Simulation summary

Sn₂S₃Te [R3̄m], substitutional bismuth impurity at the tellurium site (Bi(Te)), 1 in 4; PBE+D3 (remark: doubtful: the moment doesn't fit the electron count, so bands are partly filled on this k-mesh); net spin moment of the cell: 0.817 μB; largest spin moment on one atom: 0.292 μB
HfZrSi₂O₈ [I4̄m2], substitutional iron impurity at the silicon site (Fe(Si)) (site 2 of 2), 1 in 6; DFT (PBE) (remark: doubtful); net spin moment of the cell: 4 μB; largest spin moment on one atom: 3.029 μB
Cu₂GaInO₄ [P3̄m1], neutral vacant gallium site (Va(Ga)), 32-atom cell; DFT (PBEsol); net spin moment of the cell: 3 μB; largest spin moment on one atom: 0.209 μB
zirconium disulfide, neutral vacant sulfur site (Va(S)) in a sheet, 36-atom cell; DFT (r2SCAN) (remark: doubtful); net spin moment of the cell: 0.500 μB; largest spin moment on one atom: 0.033 μB
In₂GaAlP₄ [Cm], neutral vacant phosphorus site (Va(P)) (site 7 of 8), 32-atom cell; r2SCAN+rVV10 (remark: doubtful); net spin moment of the cell: 0.333 μB; largest spin moment on one atom: 0.033 μB
Al₄AsSb₃ [Cm], neutral vacant arsenic site (Va(As)), 32-atom cell; DFT (PBEsol) (remark: doubtful: the moment doesn't fit the electron count, so bands are partly filled on this k-mesh); net spin moment of the cell: 0.663 μB; largest spin moment on one atom: 0.039 μB
CdPtF₆ [R3̄], neutral cadmium-on-platinum antisite (Cd(Pt)), 32-atom cell; DFT (PBEsol) (remark: doubtful: the moment doesn't fit the electron count, so bands are partly filled on this k-mesh); net spin moment of the cell: 1.407 μB; largest spin moment on one atom: 0.124 μB
SnSSe [P3̄m1], substitutional arsenic impurity at the selenium site (As(Se)), 1 in 8; PBE+D3(BJ) (remark: doubtful: the moment doesn't fit the electron count, so bands are partly filled on this k-mesh); net spin moment of the cell: 0.778 μB; largest spin moment on one atom: 0.212 μB
corundum-type indium sulfide, substitutional lead impurity at the indium site (Pb(In)), 1 in 12; PBE0 (remark: doubtful); net spin moment of the cell: 0.500 μB; largest spin moment on one atom: 0.061 μB
MgCd₃Zn₂S₆ [P3m1], substitutional aluminum impurity at the zinc site (Al(Zn)) (site 2 of 2), 1 in 6; DFT (PBEsol) (remark: doubtful); net spin moment of the cell: 0.000 μB; largest spin moment on one atom: 0.000 μB
HfZrSe₄ [P3̄m1], neutral vacant hafnium site (Va(Hf)), 24-atom cell; DFT (PBE) (remark: doubtful); net spin moment of the cell: 2.073 μB; largest spin moment on one atom: 0.352 μB
Sr₂Ca₂Sb₂O [Imm2], neutral vacant strontium site (Va(Sr)) (10-fold site), 35-atom cell; DFT (r2SCAN) (remark: doubtful: the moment doesn't fit the electron count, so bands are partly filled on this k-mesh); net spin moment of the cell: 1 μB; largest spin moment on one atom: 0.103 μB
Li₂ClBr [P4/mmm], neutral interstitial hydrogen (Hᵢ), 32-atom cell; PBE+D3(BJ); net spin moment of the cell: 1 μB; largest spin moment on one atom: 0.314 μB
ZrSiC₂ [P6₃mc], substitutional scandium impurity at the zirconium site (Sc(Zr)), under +1% of biaxial strain in the (0001) plane (on the ordered crystal's own axes), 12.5% Sc; DFT (PBE) (remark: doubtful); net spin moment of the cell: 0.010 μB; largest spin moment on one atom: 0.001 μB
TaNb₂BiO₁₀ [Amm2], substitutional hafnium impurity at the niobium site (Hf(Nb)) (site 1 of 2), 1 in 4; DFT (PBEsol); net spin moment of the cell: 0.999 μB; largest spin moment on one atom: 0.168 μB
barium orthotitanate [I4/mmm], neutral interstitial hydrogen (Hᵢ), 35-atom cell; revPBE; net spin moment of the cell: 1 μB; largest spin moment on one atom: 0.354 μB
yttrium orthoaluminate [Imma], substitutional zirconium impurity at the yttrium site (Zr(Y)), 1 in 8; DFT (r2SCAN); net spin moment of the cell: 1 μB; largest spin moment on one atom: 0.670 μB
α-quartz germanium dioxide [P3₁21], neutral vacant germanium site (Va(Ge)), 27-atom cell; PBEsol+D3(BJ); net spin moment of the cell: 4 μB; largest spin moment on one atom: 0.618 μB
fluorite-type SrCl2 [Fm-3m], neutral H interstitial, 24-atom cell; LAK; net spin moment of the cell: 1 μB; largest spin moment on one atom: 0.369 μB
Al₆As₂PSb₃ [P31m], neutral vacant arsenic site (Va(As)), 36-atom cell; DFT (PBEsol) (remark: doubtful); net spin moment of the cell: 0.480 μB; largest spin moment on one atom: 0.015 μB
Zn₃SeTe₂ [I4̄m2], substitutional antimony impurity at the tellurium site (Sb(Te)), 1 in 10; r2SCAN+D4 (remark: doubtful: the moment doesn't fit the electron count, so bands are partly filled on this k-mesh); net spin moment of the cell: 0.832 μB; largest spin moment on one atom: 0.096 μB
Y₃Sc₄N₇ [R3m], substitutional lead impurity at the scandium site (Pb(Sc)) (site 2 of 4), 1 in 12; DFT (r2SCAN) (remark: doubtful: the moment doesn't fit the electron count, so bands are partly filled on this k-mesh); net spin moment of the cell: 0.625 μB; largest spin moment on one atom: 0.096 μB
MgZnO₂ [Cm], substitutional nickel impurity at the zinc site (Ni(Zn)) (site 1 of 4), 12.5% Ni; DFT (PBEsol); net spin moment of the cell: 1.999 μB; largest spin moment on one atom: 1.537 μB
potassium tetrafluoroaluminate [P4/mbm], neutral vacant potassium site (Va(K)), 24-atom cell; DFT (PBEsol); net spin moment of the cell: 1 μB; largest spin moment on one atom: 0.064 μB